First-principles data

crystal  symmetry  case  functional  remark  result
MoPO5  #15  at 4 GPa  optB88-vdW  -  largest on-site spin moment 0.746 μB
Na2ScCrO4  #10  -  optB88-vdW  -  largest on-site spin moment 2.709 μB
C6H6N2O4S  #9  +1.5% shear strain between [001] and [010]  rVV10  doubtful: the cell isn't fully relaxed  calculated band gap Eg 2.51 eV
Sr2LaFe3O9  #164  -  DFT-PBEsol  -  magnetic moment per atom 0.64 Bohr magnetons per atom
LuNi4Cu3O12  Im-3  -  DFT-r2SCAN  -  E_f -1.25 eV atom⁻¹
B2Al3As4Sb  #44  -  DFT-HSE06  -  calculated smallest direct gap 0.890 eV
BaAuZn2Ga  #107  -  DFT (LDA)  -  mean density of states in a window of roughly ±0.2 eV centred on EF 0.556 states/eV per atom
C10H6Br2AgI4N2  #2  at 1 GPa  PBEsol+D3(BJ)  doubtful: the average over energy may be far from the value at the Fermi level itself, and can even change the other way  mean density of states in a window of roughly ±0.4 eV centred on EF 0.114 states/eV per atom
Ta3Zr2CN4  #156  -  DFT (LDA)  -  E_f -1.36 eV atom⁻¹
Mo2W2PdPt7  Pmm2  -  BEEF-vdW  -  mean density of states in a window of roughly ±0.4 eV centred on EF 0.580 states/eV per atom
GeSnC  #164  -  rSCAN  doubtful: it includes the strain energy of another functional's geometry  E_f 0.59 eV atom⁻¹
VNi2Si2  #139  -  SevenNet-l3i5 (machine-learned potential)  -  volume 12.9 Å3/atom
PtCuF4  #12  on the lattice of PtAgF4  DFT-HSE06  -  largest on-site spin moment 0.806 μB
Cs2MoBr5I  #107  -0.75% biaxial strain in the (001) plane  MACE-MPA-0 (machine-learned potential)  -  volume 38.7 Å3/atom
wolframite-type InVO4  P2/c  +2.4% biaxial strain in the (001) plane  DFT-PBEsol  -  harmonic mean of the directional hole effective masses 1.245 mₑ; energy relative to the unstrained structure 9.582 meV atom⁻¹; average in-plane stress (tensile positive) 5.880 GPa
Cd8Pb  #139  -  DFT-PBEsol  doubtful  mean density of states in a window of roughly ±0.2 eV centred on EF 0.299 states/eV per atom